{"formula": "HgGa2O4", "sg": "Fd-3m", "xc": "HSE06", "calculated band gap [eV]": 2.18}
{"formula": "KCu2TaS4", "sg": "Ama2", "xc": "an optimally tuned hybrid with spin-orbit coupling", "calculated band gap [eV]": 3.70}